Calculated properties

Ba₅Cl₂Br₈ in #85 by PET-OMAD-S (machine-learned potential) → lowest optical phonon at the zone centre (negative if imaginary) 37.62 cm⁻¹